{"compound": "magnesium iodide/MoSeTe vdW heterojunction", "method": "r2SCAN+rVV10 with HSE06 band edges", "barrier height for electrons going from the bottom layer to the top layer [eV]": 0.857}
{"compound": "MgBr2 on GaGeTe", "method": "r2SCAN+rVV10 with HSE06 band edges", "barrier height for electrons going from the bottom layer to the top layer [eV]": 1.54}